First-principles data

HSE06-D3(BJ)//r2SCAN+rVV10 with a ωB97M-V cluster correction predicts that the etch step (*Ge)2(*GeH)Si(OH) + HF(g) → (*Ge)(*GeH)SiF(OH) + *GeH (HF breaking the Si-Ge back bond) on Si0.5Ge0.5(100), with OH on each dimer's Si and H on its Ge, on alternate sides of the row (at the Si that starts bonded to O at 1.66, Ge at 2.38, Ge at 2.39 and Ge at 2.46 Å, whose 2.38 Å bond breaks, 1.22 nm² cell) (remark: r2SCAN+rVV10 missed its lab check on barriers; one random arrangement of the alloy) has an E_a (from the adsorbed state) of 1.97 eV, a barrier height relative to the separated reactants of 1.31 eV and a reverse activation energy of 2.00 eV.